According to revTPSS, orthorhombic TiSnSi₂O₈ (Pmmm) has a directionally averaged hole effective mass (harmonic mean) of 1.767 mₑ.
At the r²SCAN level, Sr4ZnCdGe4O2S12 (P-4) (remark: doubtful) shows a directionally averaged hole effective mass (harmonic mean) of 1.833 mₑ.
According to rVV10, a freestanding sheet of orthorhombic GeO (Pca2₁) (number of layers: 1) has a directionally averaged hole effective mass (harmonic mean) of 4.802 mₑ.
At the r²SCAN+rVV10 level, monoclinic magnesium nickel oxide (Mg₄NiO₅) (C2/m) (remark: doubtful) shows a directionally averaged hole effective mass (harmonic mean) of 3.529 mₑ.
At the LDA level, a freestanding sheet of monoclinic RhTeBr (C2/m) (2 ML) shows a directionally averaged hole effective mass (harmonic mean) of 1.799 mₑ.
At the LDA level, TlInCl6 (C2) (remark: doubtful) shows a directionally averaged hole effective mass (harmonic mean) of 2.272 mₑ.
According to PBEsol, tetragonal Rb₂VF₂Br₄ (I4/mmm) (remark: doubtful) has a directionally averaged hole effective mass (harmonic mean) of 3.453 mₑ.
At the HISS level, triclinic lanthanum aluminum gallium oxide (La₄Al₃GaO₁₂) (P-1) (remark: doubtful) shows a directionally averaged hole effective mass (harmonic mean) of 1.463 mₑ.
According to LDA, a freestanding sheet of monoclinic Bi₂Sb₂S₃Te₃ (Pm) (number of layers: 1) has a directionally averaged hole effective mass (harmonic mean) of 0.414 mₑ.
At the r²SCAN+D3(BJ) level, a freestanding sheet of trigonal GeBiTe₃ (P-31m) (4 ML) shows a directionally averaged hole effective mass (harmonic mean) of 0.795 mₑ.
At the r²SCAN level, PbSnSSe (Cm) shows a directionally averaged hole effective mass (harmonic mean) of 0.432 mₑ.
According to HISS, monoclinic Ba₃Sr₃BiSb₂Cl₃ (Cm) has a directionally averaged hole effective mass (harmonic mean) of 0.621 mₑ, a highest Γ-point phonon frequency of the simulation cell of 137.4 cm^-1 and an E_mix (ref. BaSrSbCl and BaSrBiCl, both R3m) of -0.516 meV per atom.
At the r²SCAN level, Mg3BN3 (P4/mmm) (remark: doubtful) shows a directionally averaged hole effective mass (harmonic mean) of 1.045 mₑ.
According to LDA, tetragonal silver cadmium aluminum sulfide (AgCd₂AlS₄) (I-42m) (remark: doubtful) has a directionally averaged hole effective mass (harmonic mean) of 1.228 mₑ.
According to PBEsol, orthorhombic MgAg₂SiS₄ (Fmm2) (remark: doubtful) has a directionally averaged hole effective mass (harmonic mean) of 1.050 mₑ.
At the PBEsol level, monoclinic MgZnCd₃STe₄ (Cc) (remark: doubtful: it relaxed to a cell whose proportions differ from the given one's by over 8%) shows a directionally averaged hole effective mass (harmonic mean) of 0.435 mₑ and an E_mix (ref. Mg₂Cd₃STe₄ and Zn₂Cd₃STe₄, both Imm2) of 1.128 meV per atom.
According to r²SCAN+D3(BJ), a freestanding sheet of orthorhombic NaCN₄H₃O (Pmma) (2 ML) (remark: doubtful) has a directionally averaged hole effective mass (harmonic mean) of 1.961 mₑ.
At the r²SCAN level, monoclinic calcium thallium bromide (CaTl₂Br₄) (C2/m) shows a directionally averaged hole effective mass (harmonic mean) of 1.166 mₑ.
At the r²SCAN+rVV10 level, a freestanding sheet of orthorhombic Pb₃CdSSe₃ (Imm2) (number of layers: 1) shows a directionally averaged hole effective mass (harmonic mean) of 0.332 mₑ.
According to PBEsol, monoclinic K₂C₄N₄IBr (C2/m) (remark: doubtful) has a directionally averaged hole effective mass (harmonic mean) of 1.756 mₑ.
According to PBEsol, monoclinic Be₂Zn₂Te₃S (Cm) has a directionally averaged hole effective mass (harmonic mean) of 0.265 mₑ, a Voigt–Reuss–Hill shear modulus of 30.58 GPa, a Hill-averaged Young's modulus of 78.20 GPa, a highest Γ-point phonon frequency of the simulation cell of 482.9 cm^-1, an E_mix (ref. BeZnTe₂ and BeZnS₂, both R3m) of 79.09 meV per atom and a Poisson's ratio from the Hill-averaged bulk and shear moduli of 0.279.
According to LDA, monoclinic In₂TeSe (Cm) has a directionally averaged hole effective mass (harmonic mean) of 0.185 mₑ.
According to r²SCAN, orthorhombic Cs₂PtI₂Br₂ (Pmm2) (remark: doubtful) has a directionally averaged hole effective mass (harmonic mean) of 3.398 mₑ.
According to r²SCAN+rVV10, Sr2In2O5 (C2/m) (remark: doubtful) has a directionally averaged hole effective mass (harmonic mean) of 1.563 mₑ.